Computed values

Formula & Space group & Case & Theory & Result \\
\hline
orthorhombic perovskite barium titanate & - & (100)-plane biaxial strain: -1.2% & DFT-PBE & longest distance from Ti to its first shell of neighbours 2.015 Å; strain normal to the (100) plane 0.835 % \\
titanium monoboride & #62 & - & DFT-PBEsol & longest distance from Ti to its first shell of neighbours 2.526 Å \\
VTiSi$_{4}$ & #13 & uniaxially strained by +2% along [100] & DFT-r2SCAN & longest distance from Ti to its first shell of neighbours 2.767 Å; mean transverse strain -0.510 % \\
FeB-type titanium monosilicide & #62 & (001)-plane biaxial strain: +3.6% & DFT-r2SCAN & longest distance from Ti to its first shell of neighbours 2.774 Å; strain normal to the (001) plane -1.803 % \\
Mo$_{2}$NbTi & #44 & (001)-plane biaxial strain: -1.5% & DFT-PBE & longest distance from Ti to its first shell of neighbours 3.191 Å; strain normal to the (001) plane 1.515 % \\
Ti$_{3}$NbO$_{8}$ & #25 & (010)-plane biaxial strain: -1.2% & DFT-r2SCAN & longest distance from Ti to its first shell of neighbours 2.034 Å; strain normal to the (010) plane 1.367 % \\
ordered Zr$_{0.5}$Ti$_{0.5}$N & #65 & (010)-plane biaxial strain: -1% & DFT-r2SCAN & longest distance from Ti to its first shell of neighbours 2.244 Å; strain normal to the (010) plane 0.685 % \\
TiNa$_{2}$O$_{3}$ & #15 & uniaxially strained by -0.5% along [001] & DFT-PBEsol & longest distance from Ti to its first shell of neighbours 2.010 Å; mean transverse strain 0.061 % \\
TiZr$_{2}$N$_{3}$ & #11 & (010)-plane biaxial strain: +2% & DFT-PBEsol & longest distance from Ti to its first shell of neighbours 2.272 Å; strain normal to the (010) plane -1.345 % \\
Ti$_{3}$Ca$_{2}$BaO$_{9}$ & #65 & - & DFT-PBEsol & longest distance from Ti to its first shell of neighbours 1.963 Å \\
NaTiSi2O6 & C2/c & +0.75% uniaxial strain along [100] & DFT-PBE & longest distance from Ti to its first shell of neighbours 2.128 Å; mean transverse strain -0.182 % \\
WTi & #65 & uniaxially strained by +2.4% along [001] & DFT-PBE & longest distance from Ti to its first shell of neighbours 2.784 Å; mean transverse strain -0.702 % \\
Al$_{6}$TaTi & #65 & (001)-plane biaxial strain: -2% & DFT-PBEsol & longest distance from Ti to its first shell of neighbours 2.822 Å; strain normal to the (001) plane 0.524 % \\
TiO2(B) & C2/m & -1% uniaxial strain along [010] & DFT-PBE & longest distance from Ti to its first shell of neighbours 2.168 Å; mean transverse strain 0.324 % \\
Ti3W4 & Fmmm & - & DFT-PBE & longest distance from Ti to its first shell of neighbours 3.369 Å \\
titanium trisulfide & #11 & (001)-plane biaxial strain: -1.5% & PBE+D3(BJ) & longest distance from Ti to its first shell of neighbours 2.579 Å; strain normal to the (001) plane 0.622 % \\